Calculated properties

With r2SCAN+rVV10//rev-vdW-DF2, we obtain for the Ta(CH3)3Cl2* → Ta(CH3)3Cl* + Cl* step on TaSi2(10-12) with Si termination and 7.9 Cl per nm² preadsorbed (1.53 nm² cell) (remark: the same calculation in rev-vdW-DF2 missed its lab check on clean surfaces' barriers; the layer has a lower arrangement that the search missed; the surface itself rearranges; counts from the reactant's rearranged layer; the top may be too high, as its layer is in a higher form than the reactant's; may include a further rebuilding of the surface; no saddle was found on the path) a barrier along the proposed path, relative to the gas-phase reactant of 0.83 eV.